HSE06 on r²SCAN geometries predicts that an In atom (bonded to 5 O; 3.81 Å from the defect) at an O vacancy holding one H (charge +1; as H on metal; the missing O was bonded to 2 Ga and 1 Zn; nearest metals Ga at 1.7 Å, Zn at 1.8 Å, Ga at 2.8 Å, Zn at 3.4 Å and Ga at 3.7 Å) in low-density amorphous InGaZnO₄ (5.24 g/cm³) (remark: such values missed their lab check, which had only other elements; a learned potential made the glass; the structure isn't a minimum in HSE06; includes a lasting rearrangement of the glass) has a ¹¹⁵In quadrupolar coupling constant C_Q of 163 MHz.